According to DFT-r2SCAN, a neutral nickel monovacancy (v_Ni) in VNiNa2F7 in Imma, No. 74 (44-atom cell, from the pure elements) (remark: not the ground state) has a formation energy of 2.25 eV.

According to DFT-PBEsol, a palladium-on-copper substitution (Pd_Cu) in Al7Cu2Ca3 in C2/m, No. 12 (1 in 6) has a density of states N(E) averaged over approximately EF ± 0.4 eV of 0.402 states/eV per atom.